r²SCAN run on Ti2WFe5B2 in P4/mbm finished: permittivity at 633 nm (ε1) = 22, permittivity at 633 nm (ε2) = 39
r²SCAN run on Au4Zn2In in Cmcm finished: permittivity at 633 nm (ε1) = -24, permittivity at 633 nm (ε2) = 20
r²SCAN run on CaPt₂ZnGa in I4̄m2, No. 119 finished: permittivity at 633 nm (ε1) = -5.7, permittivity at 633 nm (ε2) = 13
r²SCAN run on CoGa₃ in Cmcm, No. 63 finished: permittivity at 633 nm (ε1) = 16, permittivity at 633 nm (ε2) = 40